Simulation summary

Y2Pt2Bi (P4/mbm, tetragonal), neutral V_Y, 30-atom cell, chemical potentials of the pure elements | PBEsol | defect formation energy 4.08 eV
PbCuF4(010) surface (C2/m, monoclinic), 11.5 Å slab | SevenNet-l3i5 (machine-learned potential) | surface energy 0.27 J/m2
Ca3Mg4 (P63/m, hexagonal) | r2SCAN+D3(BJ)-ATM | density of states within about 0.4 eV of the Fermi level 0.730 states/eV per atom
Ti2Pt2GeSi (Pm, monoclinic), Sb_Si (site 3 of 4), substituted fraction x = 1/8 | r2SCAN | lattice constant a 10.27 Å | lattice constant b 4.192 Å | lattice constant c 10.27 Å | mean distance from the doped site to its 4 nearest neighbours 2.653 Å | change in volume per atom 1.125 %
Ta2NiGe(010) surface (P21/m, monoclinic), 3.6 Å slab | HSE06 | density of states within about 0.2 eV of the Fermi level 0.465 states/eV per atom
ZrPt6Ag (P4/mmm, tetragonal), neutral Pt_Ag, 32 atoms/cell | MS2 | density of states within about 0.4 eV of the Fermi level 0.804 states/eV per atom
SnGe2Si13 (P-42m), neutral O interstitial, 32-atom cell | PBEsol | largest shift of a host atom 0.388 Å
ScPtGa (P-6m2, hexagonal), neutral Ga_Pt, 36-atom cell, chemical potentials of the pure elements | r2SCAN+rVV10 | defect formation energy 0.76 eV
In6AlP3As4 (Cm, monoclinic), S_As (site 4 of 4), substituted fraction x = 1/12 | PBEsol | density of states within about 0.4 eV of the Fermi level 0.408 states/eV per atom
Zr4Ta2SiC4 (C2/m) | MACE-MPA-0 (machine-learned potential) | volume 14.5 Å³/atom
Ti3Ru2Pt(110) surface (P4/mmm, tetragonal), 4.4 Å slab | r2SCAN+SOC | work function 4.27 eV
Ru2CoNi2Al5(110) surface (P4mm, tetragonal), 8.3 Å slab | OFR2 (remark: doubtful: it includes the strain energy of another functional's geometry) | surface energy 2.10 J/m2
Pd3CuGa2 (C2/c, monoclinic), Ag_Cu, substituted fraction x = 1/4 | HSE12s | density of states within about 0.4 eV of the Fermi level 0.213 states/eV per atom
V8Al (C2/m, monoclinic) | PBEsol | volume 13.2 Å³/atom
ZnHg5Te6 (P31m) | MACE-MPA-0+D3(BJ) (machine-learned potential) | shear modulus (Hill average) 12.69 GPa | Young's modulus (Hill average) 34.43 GPa | highest zone-centre vibration of the computed cell 163.8 cm⁻¹ | energy of mixing from ZnTe and HgTe in the P63mc structure 1.961 meV/atom | Poisson's ratio (Hill average) 0.357 | longitudinal speed of sound in a polycrystal 2.764 km/s
Cu3Au-type Pt3Sn, Ru_Sn, substituted fraction x = 1/8 | v2-sregTM | density of states within about 0.4 eV of the Fermi level 0.660 states/eV per atom | spin polarisation near the Fermi level -0.27 % | largest spin moment on one atom 0.520 μB
YScInN3 (P4/nmm) | HSE06 | calculated band gap 1.65 eV
Pb4SnS3Se2 (Imm2, orthorhombic), neutral Sn_S (site 3 of 3), 30 atoms/cell | r2SCAN | mean outward shift of the defect site's first shell of neighbours 0.057 Å | largest shift of a host atom 0.158 Å
SrSeO4 (Cmcm), (001) surface, 11.3 Å film | MACE-MPA-0 (machine-learned potential) | surface energy 0.42 J/m2
TiPtAl5 (P4/mmm, tetragonal), Si_Al (12-fold site), substituted fraction x = 1/20 | HSE06 | substitution energy 0.73 eV
Y2Sc2In3N7 (C2/m, monoclinic), neutral V_Sc, 42-atom cell, chemical potentials of the pure elements | SOGGA11 (remark: doubtful: it includes the strain energy of another functional's geometry) | defect formation energy 10.39 eV
CaGe2 (P-3m1, trigonal), Hf_Ca (7-fold site), substituted fraction x = 1/12 | GAM (remark: doubtful: it includes the strain energy of another functional's geometry) | substitution energy 2.07 eV
HfCrFeAl(110) surface (F-43m, cubic), 6.5 Å slab | MACE-MPA-0 (machine-learned potential) | surface energy 1.86 J/m2
Pb6Cd2TeSSe6 (I4mm, tetragonal) | PET-OMAD-S (machine-learned potential) | energy of formation -0.46 eV/atom
Mg4Se2IBr3 (Cm, monoclinic) | r2SCAN+D3(BJ) | bulk modulus 27 GPa
CaPtPdGa2 (I-4m2, tetragonal), neutral V_Pd, 25-atom cell, chemical potentials of the pure elements | SCAN+rVV10 | defect formation energy 1.21 eV
Sr3Ta2O7 (I4/mmm, tetragonal), Bi_Ta, substituted fraction x = 1/4 | MS-B86bl (remark: doubtful: it includes the strain energy of another functional's geometry) | substitution energy 3.98 eV
Ta3V8Au (P3m1) | OFR2 (remark: doubtful: it includes the strain energy of another functional's geometry) | energy of formation -0.04 eV/atom
Ag2Zn2Sn (P4/mbm, tetragonal) | HSE06 | density of states within about 0.4 eV of the Fermi level 0.263 states/eV per atom
MgZnMo2N4 (P-3m1), O substituting for N (next to 3 Mg and 3 Mo), 1 in 16 | r2SCAN+rVV10 | calculated widest gap near the Fermi level 0.736 eV | calculated gap between filled and empty levels 0.000 eV
In4AlAs2Sb3(100) surface (Imm2, orthorhombic), 4.4 Å slab | LDA | ionization energy 4.87 eV
BaZrNb2O8 (P-3m1, trigonal) | SevenNet-l3i5 (machine-learned potential) | energy of formation -2.83 eV/atom